First-principles data

MgSeSiSr4Te2 (space group P6_3/mmc, no. 194)
functional: G0W0 from r2SCAN (with r2SCAN's spin-orbit coupling added)
calculated Eg^dir (G0W0+SOC): 2.06 eV
smallest vertical gap minus band gap by single-shot GW including spin-orbit effects: 0.64 eV